An O atom (of a hydroxyl; neighbours Zn at 1.96 Å (which has 4 O), Zn at 2.14 Å (5 O), Ga at 2.30 Å (6 O); H at 0.983 Å; 0.98 Å from the defect) at interstitial H (charge +1; as a hydroxyl; nearest metals Ga at 2.5 Å, Zn at 2.5 Å, Zn at 2.7 Å, Ga at 2.8 Å and Ga at 3.0 Å) in InGaZnO₄ with an amorphous structure was studied in r2SCAN (remark: such values missed their lab check; a learned potential made the glass; includes a lasting rearrangement of the glass), where its nuclear quadrupole coupling constant C_Q of ¹⁷O equals -4.57 MHz and its electric field gradient asymmetry parameter equals 0.71.

oxygen interstitial at the 40.5° asymmetric Σ23 grain boundary (5 -14 3)/(-5 -13 6) in body-centered cubic molybdenum (site ranked 3 of 86 from the most stable by a learned potential, 0.66 solute atoms per nm²) was studied in r2SCAN, where its min. O-Mo interatomic distance, d_min equals 2.04 Å, its Bader partial charge on the O solute equals -1.23 e and its Voronoi polyhedron volume of the O impurity equals 11.5 Å³.

an interstitial H₂ molecule in a-InGaO with In:Ga = 1:2 was studied in HISS (remark: a learned potential made the glass; not checked against measurements), where its SD of min. single-hop barrier over void-adjacent sites (H₂ → metal-bound H + OH, charge 0) equals 0.20 eV and its standard deviation σ over sites neighbouring voids of the smallest energy barrier for H₂ to reach another site in one jump in the 0 charge state equals 0.58 eV.

Within PBEsol + Boltzmann transport with a constant mean free path, Ti₅Ge₃ (space group P6₃/mcm, #193) (r2SCAN structure) (remark: the same calculation in r2SCAN missed its lab check; a component's sign depends on the scattering that is assumed) is found to have an initial slope dρ_H/dB of the ordinary Hall resistivity for B ∥ a at 295 K (negative if electron-like) of -0.537 ×10⁻¹⁰ m³/C, a 295 K low-field ordinary Hall coefficient (B along c, electrons negative, holes positive) of 2.62 ×10⁻¹⁰ m³/C and a 295 K ordinary Hall coeff. (low field, avg. over directions, − for electrons, + for holes) of 0.516 ×10⁻¹⁰ m³/C.

A surface Cu atom (bonded to 9 Cu, and to I of the adsorbate; level with the adsorbate-free surface's top heavy atom; one of 11 alike) beside reacted GeI4 (split into GeI (on Cu) and 3 × I (on Cu)) on uncovered (111) face of copper (coverage 1.14 per nm²) was studied in RPBE ΔSCF on r2SCAN+rVV10 geometries (remark: its lab check passed, but had no case like this; other products may be lower), where its Cu 2p3/2 binding energy (referenced to the Fermi level, calibrated to one measured line) equals 932.72 eV and its Cu 2p3/2 core-level shift with respect to the substrate line equals -0.09 eV.

a vacant O site at the 180° domain wall lying in the (010) plane of the polar o-phase (Pca2₁) of HfO₂ (with the tetragonal pattern kept and the polar layers in register, charge +2, defect at (0.25, 0.75, 0.25) of the non-polar parent's cell, 3-fold O site, one defect per 53 Å² of wall, wall moving with oxygen staying in its cation tetrahedron) was studied in r2SCAN on r2SCAN+rVV10 geometries (remark: not checked against measurements), where its domain-wall propagation barrier in the absence of the defect, at equal wall area equals 0.282 eV.

A Cl atom (bonded to Si; one of 2 alike) of intact adsorbed SiCl2 on clean (100) surface of silicon with p(2×2) ordering of buckled dimers (coverage 0.85 per nm²) was studied in r2SCAN on r2SCAN+rVV10 geometries (remark: at best metastable, as a reacted form is lower), where its atoms-in-molecules (AIM) charge on Cl in the ground state equals -0.74 e, its atoms-in-molecules (AIM) charge on Cl with the core vacancy present and its charge counted equals -0.03 e and its Bader electron gain ΔN of the adsorbate in response to core ionization (overestimates the transferred charge) equals 0.63.

Ir(211) with adsorbed Ir(CH₂CHCH₂)₂ was studied in RPBE//rev-vdW-DF2 (remark: the same calculation in rev-vdW-DF2 missed its lab check), where its energy of formation from Ir(s), CH₄(g) and H₂(g) equals 5.30 eV.

Within HSE06 ΔSCF on r2SCAN+rVV10 geometries, an O atom (in ClH3MoO3; bonded to H and Mo; donating an H bond to O) of the adsorbed product of the step O-MoCl2(OH)2* + H2O → O-MoCl(OH)3* + HCl (earlier: MoCl5 binds at O-H and loses Cl as HCl, then H2O replaces the grafted group's Cl with OH, releasing HCl (twice)) on SiO₂(101) (α-cristobalite, single SiOH: 4.9 nm⁻²) (coverage 0.61 per nm²) (remark: not checked against measurements; the product may have lower forms) is found to have an O 1s binding energy shift relative to O bonded to 2 H in gas-phase H₂O of -2.52 eV.

Within binary-encounter-Bethe (BEB) theory on Hartree-Fock orbitals with an ωB97M-V threshold, gaseous ZrCl3(O2CH) (name: trichloro(formato)zirconium) (remark: not checked against measurements; Hartree-Fock's electronic state may differ from DFT's) is found to have a ⟨σ_ion v⟩ for Maxwellian electrons at kT_e = 2 eV of 1.7e-16 m³/s, a ⟨σ_ion v⟩ for Maxwellian electrons at kT_e = 3 eV of 2e-15 m³/s, a ⟨σ_ion v⟩ for Maxwellian electrons at kT_e = 5 eV of 1.6e-14 m³/s and a ⟨σ_ion v⟩ for Maxwellian electrons at kT_e = 10 eV of 9.8e-14 m³/s.

The reaction B-O + NH3 → B-NH2 + H-O of one molecule with one B-O bond in borophosphosilicate glass (Si₂₈B₆P₄O₇₅, B:P:Si = 3:2:14) (at one 1.37 Å bond picked for a low transition state, with the attacked B bonded to 3 O, and the leaving O to 1 B and 1 Si at an angle of 144° to the bond) was studied in rev-vdW-DF2 on r2SCAN+rVV10 geometries (remark: not checked against measurements; the glass is a bond-switching model), where its E(pre-reaction complex) − E(empty glass) − E(free molecule) equals -0.45 eV.

the second transition state in the aqueous cleavage of the Si-H bond of SiH-H on an edge of a ten-atom cage cut from silicon and capped with H, as on a (100) face (a cluster model of silicon) by HF2⁻ (3 further explicit waters, etchant at 1 mol/L, associative path; at this point: Si-H breaks and H transfer) was studied in B3LYP-D4/C-PCM, where its d(Si–H) for the bond to the leaving group equals 1.902 Å and its absolute value of the imaginary frequency equals 434 cm⁻¹.